Computed values

| Compound | System | Method | Remark | Result |
|---|---|---|---|---|
| clean Co(0001) surface | C atom (bonded to 3 H and N; one of 2 alike) of intact adsorbed HNMe2, θ = 1.19 nm⁻² | RPBE ΔSCF on r²SCAN+rVV10 geometries | not checked against measurements | core-level C 1s binding-energy shift (relative to C bonded to 3 H and N in gaseous HNMe2, after adding the adsorbate-free surface's work function) -0.86 eV |
| amorphous In-Ga-Zn-O (In:Ga:Zn = 5:1:3) | In atom (bonded to 7 O at 2.18 to 2.57 Å), pristine, quenched model 5 | HSE06 on r²SCAN geometries | such values missed their lab check, which had only other elements; a learned potential made the glass; the sign means little, as η is near 1 | ¹¹⁵In quadrupolar coupling constant C_Q 141 MHz |
| monoclinic P21/c Hf$_{0.25}$Zr$_{0.75}$O$_2$ with 6.25% cation-site Ga doping and 1.56% of O sites vacant for charge compensation | 0 GPa, Zr$_{23}$Hf$_7$Ga$_2$O$_{63}$ quasirandom supercell, single configuration | GGA-PBEsol | not checked against measurements | total energy difference with respect to the polar Pca2_1 polymorph -48.7 meV per formula unit |
| Pd4 cluster on Ti(0001) | lowest-energy structure found, unreacted with the surface | RPBE | the same calculation in r2SCAN+rVV10 missed its lab check; a larger cell may hold a lower, longer shape; the slab's magnetism may be an artefact; this method wrongly makes the bulk metal magnetic | formation energy per atom relative to the bulk metal -1.18 eV |